Computed values

| Compound | Symmetry | Method | Result |
|---|---|---|---|
| orthorhombic Pd$_4$Zr$_3$Ge$_2$Si$_2$ | Immm | DFT-r2SCAN | interband ε2 (0.5 eV) 65; interband ε2 (0.75 eV) 35; interband ε2 (1 eV) 28; interband ε2 (1.25 eV) 25; interband ε2 (1.5 eV) 25; interband ε2 (2 eV) 19 |
| hexagonal Ga$_3$Pt$_2$Sc$_3$ | P$\bar{6}$2m | DFT-r2SCAN | interband ε2 (0.5 eV) 62; interband ε2 (0.75 eV) 43; interband ε2 (1 eV) 55; interband ε2 (1.25 eV) 43; interband ε2 (1.5 eV) 29; interband ε2 (2 eV) 18 |
| hexagonal PdNiLa$_2$Sb$_2$ | P$\bar{6}$m2 | DFT-r2SCAN | interband ε2 (3 eV) 11; interband ε2 (5 eV) 10 |
| tetragonal GaZn$_4$Pt$_3$Sr$_2$ | P$\bar{4}$m2 | DFT-r2SCAN | interband ε2 (3 eV) 9.0; interband ε2 (5 eV) 4.4 |
| tetragonal In$_2$Cu$_2$PdNiHf$_2$ | P$\bar{4}$m2 | DFT-r2SCAN | interband ε2 (3 eV) 11; interband ε2 (5 eV) 12 |
| orthorhombic ZnRhY | Pnma | DFT-r2SCAN | interband ε2 (0.5 eV) 63; interband ε2 (0.75 eV) 39; interband ε2 (1 eV) 38; interband ε2 (1.25 eV) 29; interband ε2 (1.5 eV) 25; interband ε2 (2 eV) 23 |
| Nb6CP2 | P21/c | DFT-r2SCAN | interband ε2 (0.5 eV) 92; interband ε2 (0.75 eV) 62; interband ε2 (1 eV) 48; interband ε2 (1.25 eV) 37; interband ε2 (1.5 eV) 32; interband ε2 (2 eV) 25 |
| tetragonal PtNiFeMo | I$\bar{4}$m2 | DFT-r2SCAN | interband ε2 (0.5 eV) 88; interband ε2 (0.75 eV) 55; interband ε2 (1 eV) 45; interband ε2 (1.25 eV) 42; interband ε2 (1.5 eV) 39; interband ε2 (2 eV) 32 |